{"formula": "CaAu5GaGe", "sg": "Imm2", "xc": "rev-vdW-DF2", "remark": "doubtful: it includes the strain energy of another functional's geometry", "mixing energy relative to CaAu5Ga2 and CaAu5Ge2 in the Immm structure [meV/atom]": -0.287}